Computed values

Crystal, Space group, Method, Remark, Formation energy referenced to the I4/m phases of Cs₂AgPbCl₆ and Cs₂AgPbBr₆ [meV atom⁻¹]
orthorhombic Cs₂AgPbBr₃Cl₃, "Fmm2, no. 42", r²SCAN, doubtful: the cell and its end members may not have kept one structure, 4.611
tetragonal Cs₂AgPbBrCl₅, "I4, no. 79", SevenNet-0 (machine-learned potential), "doubtful: the cells may differ in a second way, such as a distortion that only some of them made, so their differences needn't come from the stated change", -0.211